Computed values

When WMoO6 (space group Cmcm) (Cmcm order with 67% unlike pairs) is calculated with r2SCAN (remark: doubtful: it includes the strain energy of another functional's geometry), the energy relative to the Pmm2 order is 1.876 meV/atom.
We ran LDA on InGaAsSb (space group Pm) (remark: doubtful: it includes the strain energy of another functional's geometry) and found that its energy relative to the Pmm2 order is 3.702 meV/atom.